Simulation summary

Formula	Symmetry	Case	Method	E_strained − E_unstrained [meV atom⁻¹]	Longitudinal stress in uniaxial tension (+) or compression (−) [GPa]
orthorhombic SnMnCaO4	Imma	[100] axis strained uniaxially by +2%	rigid-ion Morse (force field)	2.736	3.142
rhombohedral Li5NCl2	R-3m	+1.5% [1-100] uniaxial strain, lateral dimensions fixed	r2SCAN	0.815	1.254